Calculated properties

formula	symmetry	method	ΔH_mix relative to Ba₃SnTe₄ (Pmm2) and Sr₃SnTe₄ (Pmm2) [meV/atom]
Ba2SrSnTe4	Amm2	DFT-HSE06	11.36